Sn3SiS4Se4, sheet by LDA (remark: doubtful: the cell and its end members may not have kept one structure) -> enthalpy of mixing from the two-dimensional end members SiSSe and SnSSe of the same structure type 26.88 meV per atom